the O–In pair (neutral atoms, isolated) (lowest electronic state found, positive when In carries the partial positive charge) was studied in scalar-relativistic r2SCAN, where its dipole moment with the atoms 0.5 Å apart equals -1.60 D, its dipole moment with the atoms 0.6 Å apart equals 2.01 D, its dipole moment with the atoms 0.7 Å apart equals -1.52 D, its dipole moment with the atoms 0.8 Å apart equals -1.73 D, its dipole moment with the atoms 0.9 Å apart equals -1.56 D and its dipole moment with the atoms 1 Å apart equals -3.66 D.
An ordered monolayer of the thiol C10H5F17S (R-SH → RS* + ½ H2, R = 1H,1H,2H,2H-perfluorodecyl) on clean Mo(110) (molecular coverage 2.86 nm⁻², 1 per periodic cell) was studied in optB88-vdW on rev-vdW-DF2 geometries (remark: not checked against measurements), where its reaction energy per molecule relative to the uncoated surface and gas-phase molecules (negative = favorable) equals -3.58 eV.